Computed values

We ran SevenNet-l3i5 (machine-learned potential) on IrCo₃GeSi₃ (No. 146) (at 7.5 GPa) (remark: without LO-TO splitting) and found that its highest zone-center phonon frequency is 416 cm⁻¹.
We ran vdW-DF on HgGeN2 (P-6m2) (remark: without LO-TO splitting) and found that its highest zone-center phonon frequency is 475 cm⁻¹.